{"formula": "4H-silicon carbide", "case": "C-on-Si antisite defect paired with a F-for-C substitution, 4H polytype, charge +2, Cs symmetry, local vibrational mode: the 3rd highest of 3, mostly of atoms other than the defect's C and F, in a phonon gap", "xc": "r2SCAN", "normalised kinetic energy distribution (KED) weight of the C atom contributing more to the mode out of 2 nearby": 0.20, "maximum single-atom fractional contribution to the kinetic energy of the mode among the 3 carbon atoms 1.57 Å from the defect's carbon atom": 0.19, "2nd largest fractional contribution to the kinetic energy of the mode among the 3 carbon atoms 1.57 Å from the defect's carbon atom": 0.19, "3rd largest fractional contribution to the kinetic energy of the mode among the 3 carbon atoms 1.57 Å from the defect's carbon atom": 0.08, "modal KE fraction (nearby C, lower value of 2)": 0.07}
{"formula": "gallium zinc oxide (amorphous, 1 Ga per 1 Zn)", "case": "O atom (bonded to 2 Ga and 1 Zn; 2.78 Å from the defect) at interstitial H (charge -1; as H on metal; nearest metals Ga at 1.6 Å, Zn at 2.1 Å, Ga at 2.9 Å, Zn at 3.0 Å and Zn at 3.3 Å)", "xc": "r2SCAN", "remark": "not checked against measurements; a learned potential made the glass; usually not the lowest form at this charge; without the cell's charged background, about 0.2 eV higher per unit of positive charge; with the core hole its sign may differ", "initial-state ΔBE(O 1s) vs. the O mean in the defect-free film [eV]": -0.22, "ΔE_B(O 1s, initial state) with respect to the same site in the defect-free cell [eV]": -0.30}
{"formula": "Y-alloyed AlN in the layered hexagonal phase (layers held flat, 16.7% Y on cation sites, ordered in full columns along c)", "case": "unstrained Al₄₀Y₈N₄₈ supercell", "xc": "r2SCAN+rVV10", "remark": "not checked against measurements", "a-axis lattice parameter [angstrom]": 3.378, "cell parameter c [angstrom]": 4.446}
{"formula": "O vacancy close to the o-Hf₀.₅Zr₀.₅O₂(100)/a-SiO₂ heterointerface", "case": "offset 1.8 Å from interface no. 1 toward the interior of the orthorhombic Hf₀.₅Zr₀.₅O₂", "xc": "HISS", "remark": "one site in one model; the same calculation in HSE06 missed its lab check", "trap level E_t(0/-2) referenced to E_V of orthorhombic Hf₀.₅Zr₀.₅O₂ [eV]": 5.91}